{"compound": "indium monotelluride (InTe)", "space_group": "P-6m2", "system": "neutral Cu interstitial defect, 32-atom host supercell, Te-rich regime", "method": "PBE+D3(BJ)", "remark": "doubtful", "formation enthalpy [eV]": 1.31}
{"compound": "Li6SbBi", "space_group": "R-3m", "system": "neutral Li vacancy (next to 1 Bi, 10 Li and 3 Sb), -0.5% biaxial strain in the (0001) plane (cubic {111}), 32-atom supercell, referenced to the pure elements", "method": "DFT (PBEsol)", "formation enthalpy [eV]": 1.04}
{"compound": "Ga5Al2Sb7", "space_group": "Imm2", "system": "neutral Ga vacancy (site 2 of 3), pure-element reservoirs, 28-atom supercell", "method": "AM05", "remark": "doubtful: it includes the strain energy of another functional's geometry", "formation enthalpy [eV]": 2.09}
{"compound": "InAlPSb", "space_group": "R3m", "system": "neutral Al vacancy, 28-atom cell, from the pure elements", "method": "WC", "remark": "doubtful: it includes the strain energy of another functional's geometry", "formation enthalpy [eV]": 2.67}